First-principles data

When ordered Hg0.5Mg0.5Se in Pmc21 is calculated with LDA, the V/N is 27.3 Å³/atom.
When ordered Sc0.5In0.25Ga0.25N in Cmmm is calculated with WC (remark: doubtful: it includes the strain energy of another functional's geometry), the E_form is -1.17 eV atom⁻¹.
We ran MACE-MPA-0 (machine-learned potential) on YZrIr2Ga in F222 and found that its frequency of the highest optical mode at Γ in the computed cell is 233.0 1/cm.
We ran HSE06+BSE on GaN and found that its refractive index n at 589 nm with electron-hole interaction is 2.460. When GaN (P63mc) is measured, the refractive index is 2.29 (wurtzite, at 1240 nm).
When HgMn3Se3Te in P3m1 is calculated with PET-OMat-S (machine-learned potential) (remark: not the ground state), the V/N is 28.5 Å³/atom.
When InCuSn in F-43m is calculated with r2SCAN, the resistivity ρ at 300 K is 8.0 micro-ohm cm.
We ran r2SCAN+D3(BJ) on Ag2TeI6 in R-3 and found that its conduction-band effective mass is 1.53 m0.
When Ba3Ca in Fm-3m is calculated with rMS-RPBEl, the E_form is 0.03 eV atom⁻¹.